First-principles data

## RbAuO2 (space group Cmcm, No. 63)
r2SCAN results
O NQCC (absolute value): 8.84 MHz
O NQR frequency ν_NQR (highest line): 2.59 MHz

## wadeite-type Rb2HfSi3O9
r²SCAN shifted to the HSE06 gap results
long-wavelength refractive index: 1.63
electronic part of the relative permittivity (ε_el): 2.67
real refractive index (589 nm): 1.65
Δn(λ → ∞): 0.023
optical birefringence at 589 nm: 0.024
Abbe value: 67

## RbCuPuTe2Se (space group P21/m)
r²SCAN+rVV10 results
4p orbital population per Rb atom (occupied states): 6.0
normalized first moment of the occupied Rb 4p projected density of states about E_F: -11.30 eV
3d orbital population per Cu atom (occupied states): 9.8
normalized first moment of the occupied Cu 3d projected density of states about E_F: -2.39 eV
6d orbital population per Pu atom (occupied states): 2.3
5f orbital population per Pu atom (occupied states): 5.2

## YCrAs3 (space group Pmc21)
r2SCAN results
magnetic moment: 0.00 μ_B/atom

## TmRhAl (space group Pnma, No. 62)
r2SCAN results
modulus of rigidity (G): 38.8 GPa
E: 105 GPa
Poisson's ratio: 0.36
density ρ: 9.01 g/cc
bulk modulus under hydrostatic loading: 121 GPa
A_U: 1.0

## Pu2SeF4 (space group R-3m, No. 166)
r2SCAN results
magnetic polarization J: 1.05 T

## Ba4Ru3O10 (space group I4/mmm)
r2SCAN results
spin polarization of the current: -68 %

## D8m W5Si3
r2SCAN results
remark: metallic, and in good metals electrons carry most of the heat
Pugh's ductility index (B/G): 2.12
longitudinal elastic wave velocity (v_l): 5.68 km s⁻¹
shear sound velocity: 3.05 km s⁻¹
v_m: 3.41 km s⁻¹
Debye temperature T_D: 418 K
κ_L,min: 1.1 W m⁻¹ K⁻¹

## BaSm2CuO5 (space group Pnma)
r2SCAN results
remark: 4f levels left out
energy above hull (E_hull): 0.0 meV per atom
density ρ: 7.44 g/cc
M_tot (excl. 4f): 0.00 μB per formula unit

## Pt8GeSi2 (space group C2/m, No. 12)
r2SCAN results
DOS(E_F) (with SOC): 0.37 per eV per atom

## Ba2Au3Zn4Ga (space group P-4m2)
r2SCAN results
nearest-neighbour Au–Zn distance: 2.64 Å
nearest-neighbour Zn–Ga distance: 2.64 Å
nearest-neighbour Ba–Zn distance: 3.50 Å

## C4H6CdO2S4 (space group C2/c)
r²SCAN+rVV10 results
C11: 40.7 GPa
C12: 15.6 GPa
C13: 9.5 GPa
C22: 29.7 GPa
C23: 7.2 GPa
C33: 27.6 GPa